{"compound": "non-crystalline In–Ga–Zn oxide with [In]:[Ga]:[Zn] = 2:3:1", "system": "Ga atom (bonded to 5 O; 3.54 Å from the defect) at interstitial H (charge +1; as a hydroxyl; nearest metals Ga at 2.4 Å, Ga at 2.5 Å, Ga at 2.6 Å, In at 2.8 Å and Zn at 2.8 Å)", "method": "r²SCAN", "remark": "not checked against measurements; a learned potential made the glass; without the cell's charged background, about 0.2 eV higher per unit of positive charge; with the core hole its sign may differ", "Ga 1s binding energy shift without final-state effects, relative to the Ga average in the defect-free film [eV]": 0.00, "change in the atom's initial-state Ga 1s binding energy on introducing the defect [eV]": -0.02}
{"compound": "amorphous In-Ga-Zn oxide (In:Ga:Zn = 1:4:1)", "system": "Ga atom (bonded to 4 O; to 5 O without the defect; 2.26 Å from the defect) at an O vacancy (charge +2; the missing O was bonded to 3 Ga; nearest metals Ga at 2.3 Å, Ga at 2.3 Å, Ga at 2.9 Å, Zn at 3.0 Å and Ga at 3.0 Å)", "method": "r²SCAN", "remark": "not checked against measurements; a learned potential made the glass; includes a lasting rearrangement of the glass; without the cell's charged background, about 0.2 eV higher per unit of positive charge; with the core hole its sign may differ", "Ga 1s binding energy shift without final-state effects, relative to the Ga average in the defect-free film [eV]": -0.06, "change in the atom's initial-state Ga 1s binding energy on introducing the defect [eV]": -0.02}
{"compound": "amorphous gallium zinc oxide with an atomic Ga:Zn ratio of 2:1", "system": "Ga atom (bonded to 4 O; 3.51 Å from the defect) at an O vacancy (charge 0; the missing O was bonded to 2 Ga and 1 Zn; nearest metals Ga at 1.5 Å, Ga at 1.6 Å, Zn at 3.3 Å, Ga at 3.3 Å and Ga at 3.5 Å)", "method": "r²SCAN", "remark": "not checked against measurements; a learned potential made the glass; with the core hole its sign may differ", "Ga 1s binding energy shift without final-state effects, relative to the Ga average in the defect-free film [eV]": -0.48, "change in the atom's initial-state Ga 1s binding energy on introducing the defect [eV]": -0.17}